Simulation summary

With r2SCAN+rVV10, we obtain for Ba2RhIrGe2 in P-4m2 a volume dependence of the magnetic moment, ∂ln m/∂ln V of -1.82 and a bulk modulus of 24.8 GPa. Calculations on CaYAgIn in F-43m with r²SCAN yield a shear modulus of elasticity of 22.7 GPa, a Young's modulus (Y) of 59.7 GPa, a Poisson's ratio ν of 0.32, a volumetric mass density of 5.66 g cm⁻³, a bulk modulus of 54.1 GPa and a universal anisotropic index of 3.2. With r²SCAN, we obtain for Bi7Nb3O18 in P1 a volumetric mass density of 8.20 g cm⁻³. Calculations on Y3MgRh3Zn2 in Amm2 with r²SCAN yield a second-order elastic constant C44 of 32.7 GPa, a second-order elastic constant C55 of 45.7 GPa and a second-order elastic constant C66 of 48.9 GPa. With r2SCAN+rVV10, we obtain for C12H14O3 in P-1 an effective mass of electrons of 6.80 mₑ. With r²SCAN, we obtain for La2CoRh3As4 in P-4m2 a Fermi-level DOS projected onto La 5d orbitals (per eV per La atom) of 0.46, a Fermi-level DOS projected onto La 4f orbitals (per eV per La atom) of 0.081, a Fermi-level DOS projected onto Co 3d orbitals (per eV per Co atom) of 0.62, a Fermi-level DOS projected onto Rh 4d orbitals (per eV per Rh atom) of 0.38, a Fermi-level DOS projected onto As 4s orbitals (per eV per As atom) of 0.032 and a Fermi-level DOS projected onto As 4p orbitals (per eV per As atom) of 0.24. Calculations on Hf4GeC3 in P63/mmc with r²SCAN yield a R at λ = 450 nm of 46 %, a R at λ = 550 nm of 48 %, a R at λ = 633 nm of 51 % and a R at λ = 650 nm of 53 %. Calculations on Sc2FeZn6 in C2/m with r²SCAN yield a second-order elastic constant C46 of 23.7 GPa. With r²SCAN, we obtain for W6Mo5Mn in P-1 a magnitude of the Mn spin magnetic moment with spin-orbit coupling of 3.26 Bohr magnetons. With r²SCAN, we obtain for CaCuSi3 in I4mm a R at λ = 450 nm of 59 %, a R at λ = 550 nm of 57 %, a R at λ = 633 nm of 55 % and a R at λ = 650 nm of 55 %. Calculations on LaMgZn2Ga2 in P-3m1 with r²SCAN (remark: metallic, and in good metals electrons carry most of the heat) yield a B/G ratio of 1.53, a longitudinal sound velocity of 4.67 km/s, a S-wave velocity VS of 2.76 km/s, a Debye-averaged speed of sound of 3.06 km/s, a θD of 336 K and a minimum lattice thermal conductivity of 0.77 W m-1 K-1. With HSE06, we obtain for BaSr2Y2Cu2PtO10 in Cm a calculated minimum vertical gap between the valence and conduction bands of 3.68 eV and a calculated energy gap including spin-orbit interaction of 3.50 eV.